Formula  Symmetry  Functional  Remark  net magnetic moment μ [μB per atom]
SrNi2F6  P-31m  r²SCAN+U  the magnetic order is undecided  0.44
β-ZnMoO₄  -  hybrid DFT (HSE06)  -  0.00